Calculated properties

Crystal, Case, Method, Mass-weighted structural difference ΔQ = (Σ mi ΔR_i²)^½ between charge states -2 and -3 [amu^½ Å], Maximum atomic displacement between charge states -2 and -3 [Å]
m-HfO2, "Ni substitutional on Hf, spin state with total moment 2 μB for defect charge -2 and 1 μB for defect charge -3", hybrid DFT (HSE06), 7.68, 0.91